Computed values

r²SCAN predicts that an ultrathin sheet of ordered Sb2Te1.75S1.25 (remark: doubtful: it includes the strain energy of another functional's geometry) has an enthalpy of mixing from the two-dimensional end members Sb2Te3 and Sb2S3 of the same structure type of 32.33 meV atom⁻¹. PET-OMAD-S (machine-learned potential) predicts that an ultrathin sheet of ordered Sb2Te2.5S0.5 has an enthalpy of mixing from the two-dimensional end members Sb2Te3 and Sb2S3 of the same structure type of 14.11 meV atom⁻¹.